r2SCAN shifted to the HSE06 gap gives hexagonal lanthanum fluorocarbonate (P-62m, no. 189) an E_onset (direct absorption, α = 1/μm) of 7.05 eV, a computed E_onset − Eg of 0.21 eV, an E_onset (direct absorption, α = 10/μm) of 7.18 eV, a direct optical absorption coefficient α at λ = 589 nm of 0.00 per μm and a theoretical maximum power conversion efficiency of a 0.5 μm thick solar cell from direct absorption of 0.0 %.
r2SCAN+rVV10 shifted to the HSE06 gap predicts that GaBrCl (C2/m) has an E_onset (direct absorption, α = 1/μm) of 3.99 eV, a computed E_onset − Eg of 0.05 eV, an E_onset (direct absorption, α = 10/μm) of 4.34 eV, a direct optical absorption coefficient α at λ = 589 nm of 0.00 per μm and a theoretical maximum power conversion efficiency of a 0.5 μm thick solar cell from direct absorption of 0.0 %.
r2SCAN+rVV10 shifted to the HSE06 gap predicts that triclinic C14H14N2O4S (P-1, no. 2) has an E_onset (direct absorption, α = 1/μm) of 2.83 eV, a computed E_onset − Eg of 0.05 eV, an E_onset (direct absorption, α = 10/μm) of 2.89 eV, a direct optical absorption coefficient α at λ = 589 nm of 0.00 per μm and a theoretical maximum power conversion efficiency of a 0.5 μm thick solar cell from direct absorption of 6.0 %.
r2SCAN+rVV10 shifted to the HSE06 gap gives triclinic C14H12Cl2O2 (P-1, no. 2) an E_onset (direct absorption, α = 1/μm) of 3.18 eV, a computed E_onset − Eg of 0.49 eV, an E_onset (direct absorption, α = 10/μm) of 3.19 eV, a direct optical absorption coefficient α at λ = 589 nm of 0.00 per μm and a theoretical maximum power conversion efficiency of a 0.5 μm thick solar cell from direct absorption of 1.9 %.
r2SCAN+rVV10 shifted to the HSE06 gap predicts that monoclinic C14H15BrO3 (P2_1, no. 4) has an E_onset (direct absorption, α = 1/μm) of 4.18 eV, a computed E_onset − Eg of 0.01 eV, an E_onset (direct absorption, α = 10/μm) of 4.52 eV, a direct optical absorption coefficient α at λ = 589 nm of 0.00 per μm and a theoretical maximum power conversion efficiency of a 0.5 μm thick solar cell from direct absorption of 0.0 %.
r2SCAN+rVV10 shifted to the HSE06 gap predicts that C10H18CoN2O8 (P21/c) has an E_onset (direct absorption, α = 1/μm) of 4.33 eV, a computed E_onset − Eg of 0.33 eV, an E_onset (direct absorption, α = 10/μm) of 5.28 eV, a direct optical absorption coefficient α at λ = 589 nm of 0.00 per μm and a theoretical maximum power conversion efficiency of a 0.5 μm thick solar cell from direct absorption of 0.0 %.
r2SCAN shifted to the HSE06 gap gives Ca3TeO6 (R3) an E_onset (direct absorption, α = 1/μm) of 5.69 eV, a computed E_onset − Eg of 0.43 eV, an E_onset (direct absorption, α = 10/μm) of 6.02 eV, a direct optical absorption coefficient α at λ = 589 nm of 0.00 per μm and a theoretical maximum power conversion efficiency of a 0.5 μm thick solar cell from direct absorption of 0.0 %.
r2SCAN shifted to the HSE06 gap gives Ag2ZnF8 (P21/c) an E_onset (direct absorption, α = 1/μm) of 3.09 eV, a computed E_onset − Eg of 0.16 eV, an E_onset (direct absorption, α = 10/μm) of 3.44 eV, a direct optical absorption coefficient α at λ = 589 nm of 0.00 per μm and a theoretical maximum power conversion efficiency of a 0.5 μm thick solar cell from direct absorption of 3.8 %.